Calculated properties

RPBE run on ruthenium metal in Fm-3m, no. 225, [221] tensile deformation with full transverse and shear relaxation finished: true stress σ at a tensile strain of 1% = 4.84 GPa, true stress σ at a tensile strain of 2.5% = 11.4 GPa